First-principles data

r2SCAN run on low-density a-InGaZnO4 model with ρ = 5.53 g·cm⁻³, O atom (bonded to 2 In and 1 Ga; to 3 In and 1 Ga without the defect; 1.74 Å from the defect) at interstitial H (charge -1; as a hydroxyl; nearest metals Zn at 2.4 Å, In at 2.5 Å, In at 2.5 Å, In at 2.6 Å and Ga at 2.9 Å) (remark: such values missed their lab check; a learned potential made the glass; it may ionize in a larger cell; metals trap two of the electrons, and in HSE06 such forms are almost never as stable as charge +1) finished: quadrupole coupling C_Q of ¹⁷O = 2.41 MHz, field-gradient asymmetry η = 0.34